First-principles data

Calculations on Fe2Co2Ni3Au5 (Cm) with BEEF-vdW (remark: doubtful: it includes the strain energy of another functional's geometry) yield a FeCoNi4–FeCoAu4 mixing energy (Amm2 endmembers as reference) of 54.30 meV/atom.